## CH2CCH(a) → CH2CC(a) + H(a) on the Al-terminated (10-11) face of Ni2Al3
harmonic transition-state theory on r²SCAN+rVV10//rev-vdW-DF2 results
remark: the same calculation in rev-vdW-DF2 missed its lab check on barriers
log10 of the forward rate constant in s⁻¹ (200 °C): -2.3
log10 of the forward rate constant in s⁻¹ (300 °C): 0.5
log10 of the forward rate constant in s⁻¹ (400 °C): 2.4
log10 of the backward rate constant in s⁻¹ (300 °C, per site at unit coverages): 3.7

## reaction SiH(SiH3)2-SiH3 + OH⁻ (Si-Si cleavage, aqueous, Si cluster model), plus 2 explicit H2O, etchant conc. 1 M, proceeding associatively
LC-ωPBE-D3(BJ)/SMD//B3LYP-D4 results
remark: this method missed its lab check; the change with temperature is unreliable
log10 of the Eyring rate per bond in s⁻¹ (80 °C, 1 mol/L of etchant): 1.9

## an O vacancy in amorphous Ga-Zn oxide (Ga:Zn = 5:1), 174-atom sample no. 5
HSE06 (relaxed in HSE06) results
remark: a learned potential made the glass; not checked against measurements; the highest saddle's energy is only estimated; corrected for the glass's own relaxation
long-range migration barrier from the deepest site (charge +2): 1.40 eV

## Mo3Al (space group Pm-3n), La on Al's site
DFT-r2SCAN results
magnetic moment of La: 0 μB
relaxation volume: 13.6 Å³
shortest La-Mo distance: 2.86 Å

## HCOOH* decomposition to COOH* + H* over Ru(10-15) in the presence of coadsorbed ethylcyclopentadienyl (EtCp) at 1.8 nm⁻², in-plane cell area 1.69 nm²
rev-vdW-DF2 results
remark: not checked against measurements; an adsorbed state may be short-lived
reaction energy (each species adsorbed separately): -0.67 eV

## GaAlSb2 (space group P-4m2), F on Sb's site, an ordered alloy
r²SCAN+rVV10 with HSE06 band edges results
remark: spin-orbit coupling matters here, and is left out; a charge may not be stable
transition level above valence band (+2/0): 0.26 eV
transition level below conduction band (+2/0): 0.83 eV

## layered hexagonal AlN co-doped with 25 cat% Be and 25 cat% Ti, held flat, zero stress, one Al24Be12Ti12N48 special quasirandom structure (SQS)
r²SCAN+rVV10 results
remark: not checked against measurements
lattice constant a: 3.244 Å
lattice constant c: 4.237 Å

## alpha-Al2O3 (space group R-3c), Hf_Al-Hf_Al complex, charge 0, spin 1, about Ci symmetry, nucleus: Al with 6 O at 1.84 to 2.01 Å, 3.57 Å from the atom with the most spin, mean of 2 alike
PBEsol on HSE06 geometries results
remark: the ground state is unsure
quadrupole coupling eQVzz/h of ²⁷Al: -4.67 MHz
net spin on the atom (in its Voronoi cell): 0.004 electrons

## Al8SbAs7 (space group F-43m), Sr_Al, ordered alloy, 16e site, CN = 4 (As), mean bond 2.48 Å, μi set to the pure elemental phases
rev-vdW-DF2 with HSE06 band edges results
remark: not converged with the cell's size; not checked against measurements
formation energy with Fermi level in mid gap: 0.97 eV
most stable charge with Fermi level in mid gap: -1 e

## InGaZnO4 (amorphous, surface OH: 6.9 nm⁻²), band of the bend of OH bonded to two Zn (one mode per cell) at the reacting site after the step O-H* + O-SiH3* → (O)2SiH2* + H2 (earlier: SiH3(NiPr2) binds at O-H and loses NiPr2 as HNiPr2), in-plane cell area of 1.2 nm²
rev-vdW-DF2 results
remark: such values missed their lab check in r2SCAN+rVV10; one small patch, and a learned potential made the glass; the product may have lower forms
harmonic wavenumber: 759 cm-1

## BN (space group F-43m), Zn on B's site, charge 0, spin 1/2, about C3v symmetry, nucleus: N with 4 B at 1.55 to 1.57 Å, 5.36 Å from the atom with the most spin, mean of 3 alike
r²SCAN on HSE06 geometries results
quadrupole coupling eQVzz/h of ¹⁴N: -0.27 MHz
net spin on the atom (in its Voronoi cell): 0.015 electrons

## 4H-SiC, Ge_Si-Ge_Si complex, 4H polytype, charge 0, on the Si site with 4 C at 1.89 to 1.90 Å, atom: C with 2 Si at 1.86 to 1.87 Å and 2 Ge at 1.94 to 1.95 Å, 1.9 Å from the defect
r²SCAN ΔSCF results
remark: such values missed their lab check
core-level C 1s binding-energy shift (relative to the same site in the perfect crystal): 0.07 eV
core-level C 1s binding-energy shift (relative to the mean over C's sites in the perfect crystal): 0.10 eV
initial-state part of the C 1s shift (relative to the same site in the perfect crystal): 0.25 eV
final-state (screening) part of the C 1s shift (relative to the same site in the perfect crystal): -0.18 eV

## α-cristobalite SiO2(101) surface with a single-silanol density of 4.9 nm⁻², reaction O-MoCl4* + H2O2 → O-MoCl3(OOH)* + HCl (co-reactant's ligand exchange; following O-H* + MoCl5 → O-MoCl4* + HCl; the grafted Mo is bonded to one O of the surface), A = 1.63 nm² per surface cell
rev-vdW-DF2//r²SCAN+rVV10 results
remark: r2SCAN+rVV10 missed its lab check on barriers; a lower path may exist; other bonds change too; the saddle may be that of another motion
reverse barrier (from the adsorbed products): 0.27 eV
overall barrier (largest rise from any state to a later one, desorption included): 0.94 eV

## loss of CH3C(CH2)CH3 from adsorbed Zr(CH3C(CH2)CH3)Br3, giving ZrBr3* + CH3C(CH2)CH3* on Al-terminated D023-ZrAl3(110)
harmonic transition-state theory on r²SCAN+rVV10//rev-vdW-DF2 results
remark: the same calculation in rev-vdW-DF2 missed its lab check on barriers; close to its periodic image, so may depend on the cell's size
log10 of the forward rate constant in s⁻¹ (200 °C): 0.5
log10 of the forward rate constant in s⁻¹ (300 °C): 2.8
log10 of the forward rate constant in s⁻¹ (400 °C): 4.4
log10 of the backward rate constant in s⁻¹ (300 °C, per site at unit coverages): 7.0

## cubic BAs (space group F-43m), interstitial K diffusion, path: the lowest for long-range travel, charge +1
DFT-PBEsol results
remark: not checked against measurements
lowest principal value of the saddle's elastic dipole less the ground state's orientation average (positive if it expands the crystal): -10.3 eV
middle principal value of the saddle's elastic dipole less the ground state's orientation average (positive if it expands the crystal): -5.3 eV
highest principal value of the saddle's elastic dipole less the ground state's orientation average (positive if it expands the crystal): 18.3 eV

## gaseous W(PH2)Cl5
ωB97X-D3(BJ) results
dipole moment: 2.47 D

## zircon (ZrSiO4), Pd_Si
r²SCAN with HSE06 band edges results
remark: less sure for a partly filled d or f shell; the host's gap may be too narrow
transition level above valence band (+1/0): 1.43 eV
transition level below conduction band (+1/0): 5.02 eV
transition level above valence band (0/-1): 2.38 eV
transition level below conduction band (0/-1): 4.07 eV
transition level above valence band (-1/-2): 3.65 eV
transition level below conduction band (-1/-2): 2.79 eV

## reaction AlH3(N(CH3)3)* → AlH3* + N(CH3)3* on Mo(110) precovered with 3.6 N(CH3)2 per nm², in-plane cell area 1.12 nm²
harmonic transition-state theory on rev-vdW-DF2 results
remark: this method missed its lab check on clean surfaces' barriers; the layer rearranges into a higher form than its reference, and a lower one may exist; no saddle, and the path may rise further; may be too fast, as any rise to the separated fragments isn't counted
log10 of the reaction probability per collision from the gas (300 °C, if the layer doesn't block it): 0.0

## Si0.5Ge0.5(100)-(2×1) with its dimer atoms each bearing one Cl, etch step (*Ge)(*GeCl)(*Si)SiCl + H(g) → Si-H-Ge, with the radical bridging the two atoms whose bond has parted (H• breaking the Si-Ge back bond, from the Si side), surface area of 1.22 nm² per cell
r²SCAN+rVV10 results
remark: one random arrangement of the alloy
zero-point correction to the adsorption energy before reaction: 0.03 eV

## gaseous Mo(CO)5(thf)⁺, doublet, cation of: pentacarbonyl(tetrahydrofuran)molybdenum
ωB97X-D3(BJ) results
Hirshfeld charge on the Mo atom: 0.33 e
least positive Hirshfeld charge on one carbonyl ligand: 0.05 e
most positive Hirshfeld charge on one carbonyl ligand: 0.08 e
Hirshfeld charge on the tetrahydrofuran ligand: 0.33 e
Hirshfeld spin population on the Mo atom: 0.66
lowest Hirshfeld spin population on one carbonyl ligand: 0.03

## baddeleyite-type HfO2, C_O-Zr_Hf complex, charge +1, spin 1/2, on the O site with 3 Hf at a mean 2.08 Å, about C1 symmetry, nucleus: Hf with 6 O at 2.07 to 2.25 Å and 1 C at 2.21 Å, 2.21 Å from the atom with the most spin
DFT-HSE06 results
remark: the isotropic part lacks core polarization
isotropic ¹⁷⁷Hf hyperfine coupling a: -13.2 MHz
axial ¹⁷⁷Hf hyperfine coupling b (A∥ = a + 2b): 1.65 MHz

## elementary step SiHCl3* → SiCl3* + H* on the Pt-precovered (17.7 per nm²) Si-terminated PtSi(011) surface, axes b < a < c, in-plane cell area 1.58 nm²
harmonic transition-state theory on r²SCAN+rVV10//rev-vdW-DF2 results
remark: the same calculation in rev-vdW-DF2 missed its lab check on clean surfaces' barriers; an adsorbed state may be short-lived; it may split as it lands; the saddle is mainly another motion than the bond's breaking; may be too fast, as any rise to the separated fragments isn't counted
log10 of the forward rate constant in s⁻¹ (200 °C): 12.0
log10 of the forward rate constant in s⁻¹ (300 °C): 12.1
log10 of the forward rate constant in s⁻¹ (400 °C): 12.1

## CuCl2(001) surface, reaction Cu(PF3)* + 2 Cl* → Cu vacancy + CuCl2(PF3)(g) at a top Cu atom (originally bonded to 4 Cl), surface area of 1.67 nm² per cell
rev-vdW-DF2//r²SCAN+rVV10 results
remark: not checked against measurements; a lower magnetic state may exist; a state may be metastable; its electronic state is in doubt
desorption energy of the etch product: 1.85 eV

## GaAs, Hf_Ga, charge 0, spin 1/2, about D2 symmetry, nucleus: Hf with 4 As at 2.58 to 2.59 Å, part of the defect and with the most spin
DFT-HSE06 results
net spin on the atom (in its Voronoi cell): 0.639 electrons
net s spin on the atom (in its PAW sphere): 0.004 electrons
net p spin on the atom (in its PAW sphere): 0.003 electrons
net d spin on the atom (in its PAW sphere): 0.447 electrons